r2SCAN meta-GGA run on CrRhNi₂ (F222), +1.2% (001) biaxial strain (remark: doubtful) finished: magnetic moment = 0.00 μB per atom
rSCAN run on fcc Co finished: magnetic moment = 1.82 μB per atom; vs experimental value: saturation moment per atom = 1.7 μB (fcc, bulk phase value)
r2SCAN meta-GGA run on NaNiF₃ (Pm3̄m) finished: magnetic moment = 0.00 μB per atom; vs experimental value: NaNiF3 (phase not stated): saturation moment per atom = 0.0118 μB (in a saturating field, 77 K, weak ferromagnetic moment of canted antiferromagnet)
WC run on LaFeO₃ (R3̄c), moments aligned in the same direction finished: magnetic moment = 0.65 μB per atom; vs experimental value: LaFeO3 (orthorhombic perovskite, Pnma): saturation moment per atom = 0.0088 μB (single crystal, in a saturating field, weak ferromagnetic moment of canted antiferromagnet, bulk)
HSE06 hybrid DFT run on Ca₃Fe₂O₄Cl₂ (I4/mmm) finished: magnetic moment = 0.73 μB per atom
DFT-LDA run on MnAgCuAl (F4̄3m), +2% equibiaxial strain in (001), other strain components zero finished: magnetic moment = 0.90 μB per atom
DFT-LDA run on W₂CrMn₃ (R3̄m) finished: magnetic moment = 0.00 μB per atom
r2SCAN meta-GGA run on LaCuF6 (R-3m), on the lattice of AcCuF6 finished: magnetic moment = 0.25 μB per atom